Simulation summary

Q: What does rev-vdW-DF2 give for the reaction RhO(MeCp)* → Rh(MeCp)* + O* on Rh(111)?
A: The Rh-O bond length in the transition state (breaking bond) is 2.40 Å, the ν‡ (magnitude of the imaginary frequency, fixed slab) is 111 cm⁻¹, the q<sub>ads</sub>(TS), net Bader charge is -0.33 e and the zero-point energy contribution to the forward activation barrier is -0.02 eV.